Computed values

Ni substituting for Fe in D019 Fe3Ga (space group P63/mmc) (1 in 18) was studied in r²SCAN, where its a equals 5.153 angstrom, its c-axis lattice parameter equals 4.217 angstrom, its mean distance between the dopant and its 12 nearest neighbours equals 2.568 angstrom and its ΔV_atom/V_atom equals -0.278 %.
The point defect V_Pt⁰ in Rh₂Pt (space group P3̄m1) (27-atom cell, Pt-rich) was studied in optB88-vdW (remark: doubtful: it includes the strain energy of another functional's geometry), where its formation enthalpy equals 0.93 eV.
Within HSE06, TlGeSbBr₆ (space group P312) is found to have a calculated max. energy gap near E_F of 2.511 eV and a calculated E_gap (HOMO-LUMO) of 2.511 eV.
Within PBEsol+SOC, the (0001) facet of CrAl₃ (space group P6₃/mmc) (4.5 Å film) is found to have a net spin moment of 0.50 Bohr magnetons per atom.
Ga₇As₅Sb₂ (space group R3m) was studied in HSE06, where its calculated max. energy gap near E_F equals 0.377 eV and its calculated E_gap (HOMO-LUMO) equals 0.377 eV.
Within r²SCAN, ordered Li₂RhAl₀.₇₅Ga₀.₂₅ (space group P4̄3m) is found to have a DOS near E_F (about ±0.4 eV) of 0.287 states/eV per atom and an alloy formation enthalpy from the F4̄3m parent compounds Li₂RhGa and Li₂RhAl of -1.039 meV atom⁻¹.
Within r²SCAN, the point defect Nᵢ⁰ in Ir (space group C2/m) (27-atom cell) is found to have a maximum change in position of a host atom of 0.329 angstrom.
The (101̄0) facet of Mo₃Co₃Al₂ (space group R32) (4.0 Å film) was studied in SOGGA (remark: doubtful: it includes the strain energy of another functional's geometry), where its surface energy equals 2.58 J/m2.
The (010) surface of Sc2HfNiCu2Al3 (space group Amm2) (12.0 Å film) was studied in r²SCAN, where its surface energy equals 1.87 J/m2.
Within LDA, a 2D sheet of GeO (space group Pca2₁) (2 layers) is found to have a directionally averaged hole effective mass (harmonic mean) of 2.522 m0.
The (100) facet of CdC₄N₂H₄Cl₂ (space group C2/m) (11.5 Å film) was studied in r2SCAN+SOC, where its ionization potential equals 6.75 eV.
Within PBEsol+D3(BJ), the (100) surface of Cs2CaCl2I2 (space group I4/mmm) (10.8 Å film) is found to have a calculated direct gap E_g,dir of 4.242 eV.
Within r²SCAN, the (100) facet of KCd₂F₅ (space group Immm) (3.5 Å film) is found to have a surface energy of 0.41 J/m2.
The point defect La_Sr in SrMgNiGa (space group R3m) (1 in 8) was studied in r²SCAN, where its a equals 4.270 angstrom, its c-axis lattice parameter equals 17.62 angstrom, its mean distance between the dopant and its 11 nearest neighbours equals 3.347 angstrom and its ΔV_atom/V_atom equals -0.377 %.
The point defect V_Ag⁰ in AgCuAl₃ (space group I4mm) (45-atom cell, from the pure elements) was studied in PBEsol, where its formation enthalpy equals 0.55 eV.
The (112̄0) facet of CuAlF₆ (space group R3̄) (4.8 Å film) was studied in r²SCAN, where its average nearest-neighbour interatomic distance equals 1.733 angstrom, its slab thickness d between the centres of the outermost atoms equals 5.381 angstrom and its shortest interatomic contact equals 1.657 angstrom.